Computed values

* C12H10MgO5S (C2/c), (010) surface, ending in 2 H over C2H2, from the bulk band edges: DFT-HSE06 ionization energy 5.38 eV